Simulation summary

| compound | system | theory | remark | result |
|---|---|---|---|---|
| W(110), with half a layer of O in threefold hollows (2×1) | reaction MoCl5 → MoCl4* + Cl* at a full inhibitor layer of butanethiol (bound by BuSH → C4H9S* + ½ H2; 5.3 per nm²), less one molecule per cell,, 1.70 nm² cell | r2SCAN+rVV10 | not checked against measurements; an unconfirmed saddle; the reference layer relaxed to a lower form | ΔE‡ relative to the separated reactants -1.13 eV; shift of the transition-state energy by the inhibitor, inhibited less uninhibited surface, each at its best site 1.24 eV |
| clean TiN(100) | reaction HfCl4 → HfCl3* + Cl* at a full inhibitor layer of acetylacetone (enol) (bound by Hacac → C5H7O2* + ½ H2; 3.4 per nm²), less one molecule per cell,, A = 1.78 nm², P = 10 Pa | transition-state theory on optB88-vdW//r2SCAN+rVV10 | not checked against measurements; from a constrained structure, not a true saddle; the rate leaves out the wait in a deeper state, so may be far too fast; the top may be a constrained point on the way into the layer; with estimated vibrations | decadic logarithm of the reverse reaction rate constant, k in s⁻¹, at 250 °C -3.7 |
| amorphous HfO₂ with 6.7 OH per 100 Å² of surface | reaction O-[C6H11]* + MoO2Cl2 → O-MoOCl2(O[C6H11])* at a full inhibitor layer of 3-hexyne (bound by hexyne + H* → C6H11*; 2.5 per nm²), less one molecule per cell,, simulation cell cross-section 1.19 nm² | rev-vdW-DF2//r2SCAN+rVV10 | not checked against measurements; from a constrained structure, not a true saddle; one patch of a glass that a learned potential made | ΔE‡ relative to the separated reactants 0.68 eV; activation barrier relative to the adsorbed state 1.44 eV |
| clean Ru(0001) | reaction RuO4 → RuO4* (between the inhibitors) at a full inhibitor layer of butanoic acid (bound by nPrCOOH → C4H7O2* + ½ H2; 6.3 per nm²), less one molecule per cell,, A = 1.57 nm², P = 10 Pa | transition-state theory on optB88-vdW//r2SCAN+rVV10 | not checked against measurements; from a constrained structure, not a true saddle; its electronic state is in doubt; the adsorbed precursor is ionized, so this holds only at about one per cell; the inhibitors move aside, over an unknown barrier; the top may be a constrained point on the way into the layer; with estimated vibrations | log10 of the site-normalized net reaction rate in s⁻¹ at 150 °C, with competing channels neglected 1.3; log10 of the site-normalized net reaction rate in s⁻¹ at 250 °C, with competing channels neglected 1.2; log10 of the site-normalized net reaction rate in s⁻¹ at 350 °C, with competing channels neglected 1.1 |
| dried amorphous SiO2, with strained, exposed Si and 1.4 free OH per nm² | reaction C6H6N* + H2 → aniline + H* at a full inhibitor layer of aniline (bound by aniline → C6H6N* + H*; 1.4 per nm²), 1.45 nm² cell, gas at 10 Pa | transition-state theory on ωB97M-V//r2SCAN+rVV10 | r2SCAN+rVV10 missed its lab check on layers' densities and losses; a higher saddle may lie on the way; a lower path may exist; one patch of a glass that a learned potential made; the slab has a lower form | activation energy of the reaction from the adsorbed state, from the local Arrhenius slope at 250 °C 2.43 eV; base-10 logarithm of the unimolecular rate constant from the adsorbed state in s⁻¹ at 250 °C -12.6; decadic logarithm of the reverse reaction rate constant, k in s⁻¹, at 250 °C -4.8; decadic logarithm of the reaction probability per incident molecule at 250 °C -25.8 |
| bare Cu(100) | reaction Ru(tmm)(CO)3 → Ru(tmm)(CO)2* + CO* (Ru(tmm)(CO)3 = tricarbonyl(trimethylenemethane)ruthenium), 1.01 nm² cell | r2SCAN+rVV10 | - | Ru–C separation at the saddle point for the bond that breaks 2.69 Å; minimum possible magnitude of the transition state's imaginary frequency 146 cm⁻¹; ZPE(TS) − ZPE(separated reactants) -0.13 eV |
| amorphous Al₂O₃ with 7.2 OH per 100 Å² of surface | H2 adsorbed on a full inhibitor layer of 2,2,6,6-tetramethyl-3,5-heptanedione (enol) (bound by Hthd + OH* → C11H19O2* + H2O; 1.8 per nm²), simulation cell cross-section 1.11 nm² | optB88-vdW//r2SCAN+rVV10 | r2SCAN+rVV10 missed its lab check on layers' densities and losses; one patch of a glass that a learned potential made; the slab has a lower form | adsorption energy of the intact molecule, negative when bound -0.15 eV |
| wurtzite CoO(0001) with 5.7 bridging OH per nm² (a model of cobalt's native oxide) | tricarbonyl(trimethylenemethane)ruthenium adsorbed on a full inhibitor layer of aniline (bound by aniline + OH* → C6H6N* + H2O; 3.6 per nm²), 1.40 nm² cell | optB88-vdW//r2SCAN+rVV10 | not checked against measurements; this method nearly closes the oxide's gap | adsorption energy of the intact molecule, negative when bound -0.82 eV |